Computed values

DFT-r2SCAN run on Al₂ScBiO₆ [I-42m] (remark: without LO-TO splitting) finished: top zone-centre optical mode = 781 cm^-1
DFT-PBE run on ScInN2 [R-3m] (remark: without LO-TO splitting) finished: top zone-centre optical mode = 560 cm^-1
DFT-PBEsol run on ordered W₀.₅Mo₀.₅ [Cmme], (001)-plane biaxial strain: +1.6% (remark: without LO-TO splitting) finished: top zone-centre optical mode = 257 cm^-1
DFT-PBE run on RbN₂ [I4/mmm] (remark: without LO-TO splitting) finished: top zone-centre optical mode = 1835 cm^-1
DFT-PBEsol run on Al2PAs [P3m1] (remark: without LO-TO splitting) finished: top zone-centre optical mode = 412 cm^-1
RPBE run on beta-NiGa (remark: without LO-TO splitting) finished: top zone-centre optical mode = 191 cm^-1
PET-MAD-S 1.6 (machine-learned potential) run on YIn4N5 [R-3m] (remark: without LO-TO splitting) finished: top zone-centre optical mode = 581 cm^-1
MACE-MPA-0 (machine-learned potential) run on ScNi [Pm-3m], (001)-plane biaxial strain: -3% (remark: without LO-TO splitting) finished: top zone-centre optical mode = 184 cm^-1